First-principles data

Within RPBE, the Ru-decorated Σ7(321)/[-111] STGB in bcc-Mo (1.08 solutes per nm² of boundary) (remark: the same calculation in r2SCAN missed its lab check) is found to have a solute segregation energy from its most stable site in bulk Mo to the most favourable segregation site (negative for exothermic segregation) of -0.90 eV.